Simulation summary

CrCeNa₂F₈ (space group P1̄); r2SCAN+U shifted to the HSE06 gap; static refractive index n(0) 1.48; optical permittivity ε_opt 2.19; n(589 nm) 1.49; zero-frequency electronic birefringence Δn(0) 0.062; optical birefringence at 589 nm 0.064; V_d 67
C6H12BO4N2Br (space group P1); r2SCAN with spin–orbit coupling; E_g (r2SCAN+SOC) 4.35 eV
VRuSrO₆ (space group P3), Ru-99 Mossbauer data; DFT-r2SCAN; Ru isomer shift δ (vs. Ru metal) 0.05 mm/s; Ru quadrupole coupling constant 0.12 mm/s
Bi₂SnBa₂ (space group Immm); r2SCAN+rVV10; C11 56.3 GPa; C12 34.6 GPa; C13 20.2 GPa; C22 54.0 GPa; C23 16.9 GPa; C33 73.6 GPa
ZnCa₂F₆ (space group P2₁/c); DFT-r2SCAN; shear modulus μ 24.0 GPa; E-modulus 59.4 GPa; Poisson's ratio σ 0.24; calculated density 3.48 g/cm3; bulk modulus under hydrostatic loading 31.8 GPa; A^U 1.7
TaCoSr₃O₇ (space group Fmm2); r2SCAN+U; volume per atom 13.6 Å^3/atom
Zr4GeSi3 (space group Pm); DFT-r2SCAN; ħω_p 2.61 eV; square root of the mean-square Fermi velocity 4.82 ×10⁵ m/s; ρ·λ 35.9 ×10⁻¹⁶ Ω m²; minimum plasma frequency 2.56 eV; maximum plasma frequency 2.66 eV; ρλ along the most favorable axis 34.1 ×10⁻¹⁶ Ω m²
RhCsF₆ (space group R3̄); DFT-r2SCAN; E_f -2.09 eV atom⁻¹